Calculated properties

Compound	Case	Theory	Remark	Charge state of lowest formation energy over the whole Si band gap [e]
a regular Si-Si bond near the interface of SiO2 on Si(001)	1.6 Å into the Si from interface 2, at a site bonded to 1 O + 3 Si	TASK	one site in one model; shallow levels aren't counted	0.00
an O vacancy near the interface of Si4O5N2 on Si(001)	4.3 Å into the amorphous Si4O5N2 from interface 1, at a site bonded to 2 Si	HSE06 hybrid DFT	one site in one model; shallow levels aren't counted	0.00
a Si dangling bond (backed by two Si and one O) with Sb in place of the Si near the interface of HfO2/SiO2 on Si(001)	0.6 Å into the Si from interface 1, the upper (001) face of Si against SiO2	HISS	one site in one model; shallow levels aren't counted	0.00
a Si dangling bond (backed by three Si) with N in place of the Si near the interface of HfO2 on Si(001)	0.7 Å into the Si from interface 2, the lower (001) face of Si against HfO2	HISS	one site in one model; shallow levels aren't counted	0.00